Calculations on P on Si's site next to interstitial N in 4H-SiC in P63mc (4H polytype, charge +1, spin 1/2, on the quasi-cubic site of Si, about C1 symmetry, nucleus: C with 1 P at 1.80 Å and 3 Si at 1.88 to 1.93 Å, 2.72 Å from the atom with the most spin) with r2SCAN on HSE06 geometries yield a local spin population from Voronoi analysis of 0.029 electrons.

Calculations on interstitial Ru in diamond cubic Si in Fd-3m (charge +1, spin 1/2, about D2d symmetry, nucleus: Si with 4 Si at 2.36 Å, 6.11 Å from the atom with the most spin, mean of 8 alike) with DD-PBE0 on HSE06 geometries yield a local spin population from Voronoi analysis of 0.005 electrons.

Calculations on interstitial N in α-quartz SiO2 in P3221 (charge 0, spin 1/2, about C1 symmetry, nucleus: Si with 3 O at 1.60 to 1.61 Å and 1 N at 1.74 Å, 2.41 Å from the atom with the most spin) with hybrid DFT (HSE06) yield a local spin population from Voronoi analysis of 0.011 electrons, a s-projected spin magnetization within the atom's PAW sphere of -0.002 electrons and a d-projected spin magnetization within the atom's PAW sphere of 0.005 electrons.

With PBEsol on HSE06 geometries, we obtain for an O-for-N substitution in beta-trisilicon tetranitride (charge -2, spin 1/2, on the N site with 3 Si at a mean 1.74 Å, about C1 symmetry, nucleus: Si with 4 N at 1.73 to 1.74 Å, 3.1 Å from the atom with the most spin) (remark: this charge is never the stable one) a local spin population from Voronoi analysis of 0.018 electrons.

With DD-PBE0 on HSE06 geometries, we obtain for a Sn-for-Hf substitution complexed with H at an interstitial site in monoclinic hafnium dioxide (charge 0, spin 1/2, about C1 symmetry, nucleus: Hf with 7 O at 2.06 to 2.23 Å, 3.95 Å from the atom with the most spin) (remark: this charge is never the stable one) a local spin population from Voronoi analysis of 0.007 electrons.